| compound | symmetry | case | method | remark | activation energy for H2O* dissociation (ML potential energies and geometries) [eV] | transition-state energy for H2O dissociation (MLIP energies and geometries) [eV] |
|---|---|---|---|---|---|---|
| Ca3RhC4 | No. 12 | (001) face | PET-MAD, on structures that it relaxed and DFT didn't | on (001), O next to Ca, H to C and Ca | 0.10 | -1.06 |